DFT results

ordered Ga0.5Al0.5P (R3m, #160), strained +3.6% in shear between [0001] and [1-100]
functional: DFT-PBEsol
lowest Γ-point phonon frequency excluding acoustic modes (imaginary reported as negative): 76.44 cm⁻¹

K2Be2AsSb (P-6m2, #187)
functional: PET-MAD-S 1.6 (machine-learned potential)
lowest Γ-point phonon frequency excluding acoustic modes (imaginary reported as negative): 54.08 cm⁻¹